{"formula": "TaPd8Au2", "sg": "C2/m", "xc": "r²SCAN", "mean interband ε2 from 800 to 2500 nm": 60}
{"formula": "Zr2RhAs", "sg": "No. 38", "xc": "r²SCAN", "mean interband ε2 from 800 to 2500 nm": 33}
{"formula": "La2IrPdAu", "sg": "No. 129", "xc": "r²SCAN", "mean interband ε2 from 800 to 2500 nm": 21}
{"formula": "Zr2CuP", "sg": "Amm2", "xc": "r²SCAN", "mean interband ε2 from 800 to 2500 nm": 20}
{"formula": "ScRu4Ge3", "sg": "I4/mmm", "xc": "r²SCAN", "mean interband ε2 from 800 to 2500 nm": 8.1}
{"formula": "Ba2Cu6GaAl", "sg": "R-3m", "xc": "r²SCAN", "mean interband ε2 from 800 to 2500 nm": 46}
{"formula": "Rh6Zn5Sb", "sg": "No. 71", "xc": "r²SCAN", "mean interband ε2 from 800 to 2500 nm": 19}
{"formula": "PdAl2", "sg": "No. 62", "xc": "r²SCAN", "mean interband ε2 from 800 to 2500 nm": 31}
{"formula": "CrNi2Pd", "sg": "No. 123", "xc": "r²SCAN", "mean interband ε2 from 800 to 2500 nm": 66}
{"formula": "ScAg2Au8", "sg": "No. 12", "xc": "r²SCAN", "mean interband ε2 from 800 to 2500 nm": 54}
{"formula": "Ca2Ir3Ge5", "sg": "Ibam", "xc": "r²SCAN", "mean interband ε2 from 800 to 2500 nm": 27}
{"formula": "ThPt2Ge2", "sg": "P4/nmm", "xc": "r²SCAN", "mean interband ε2 from 800 to 2500 nm": 24}
{"formula": "La2InSn2", "sg": "No. 127", "xc": "r²SCAN", "mean interband ε2 from 800 to 2500 nm": 31}
{"formula": "Sr2RhAl3", "sg": "No. 194", "xc": "r²SCAN", "mean interband ε2 from 800 to 2500 nm": 25}
{"formula": "PtRh2Te2", "sg": "No. 72", "xc": "r²SCAN", "mean interband ε2 from 800 to 2500 nm": 38}
{"formula": "Y2RuAlC", "sg": "P4/mmm", "xc": "r²SCAN", "mean interband ε2 from 800 to 2500 nm": 23}
{"formula": "SrPd6Pt6", "sg": "Immm", "xc": "r²SCAN", "mean interband ε2 from 800 to 2500 nm": 61}
{"formula": "Ti2GeH", "sg": "No. 140", "xc": "r²SCAN", "mean interband ε2 from 800 to 2500 nm": 25}
{"formula": "La2AuSb4", "sg": "No. 115", "xc": "r²SCAN+rVV10", "mean interband ε2 from 800 to 2500 nm": 20}
{"formula": "PrSbTe", "sg": "No. 129", "xc": "r²SCAN+rVV10", "mean interband ε2 from 800 to 2500 nm": 10}
{"formula": "Sn2TaNbTe4", "sg": "No. 187", "xc": "r²SCAN+rVV10", "mean interband ε2 from 800 to 2500 nm": 17}
{"formula": "Nb2RuSi2", "sg": "No. 12", "xc": "r²SCAN", "mean interband ε2 from 800 to 2500 nm": 40}
{"formula": "HfTiRu", "sg": "Amm2", "xc": "r²SCAN", "mean interband ε2 from 800 to 2500 nm": 36}
{"formula": "Zr6AgIn5", "sg": "No. 65", "xc": "r²SCAN", "mean interband ε2 from 800 to 2500 nm": 28}
{"formula": "Ca3NiGe3", "sg": "No. 12", "xc": "r²SCAN", "mean interband ε2 from 800 to 2500 nm": 13}
{"formula": "Hf4PdCuP2", "sg": "Pm", "xc": "r²SCAN", "mean interband ε2 from 800 to 2500 nm": 31}
{"formula": "IrSn3Ge", "sg": "C2/m", "xc": "r²SCAN", "mean interband ε2 from 800 to 2500 nm": 37}
{"formula": "Mg3Pt4Al", "sg": "No. 123", "xc": "r²SCAN", "mean interband ε2 from 800 to 2500 nm": 37}
{"formula": "Rh2GeP", "sg": "No. 26", "xc": "r²SCAN", "mean interband ε2 from 800 to 2500 nm": 10}
{"formula": "Sc6CoSb2", "sg": "No. 189", "xc": "r²SCAN", "mean interband ε2 from 800 to 2500 nm": 27}
{"formula": "TiRuRh6", "sg": "P4/mmm", "xc": "r²SCAN", "mean interband ε2 from 800 to 2500 nm": 85}
{"formula": "YIr3Si2", "sg": "P6/mmm", "xc": "r²SCAN", "mean interband ε2 from 800 to 2500 nm": 18}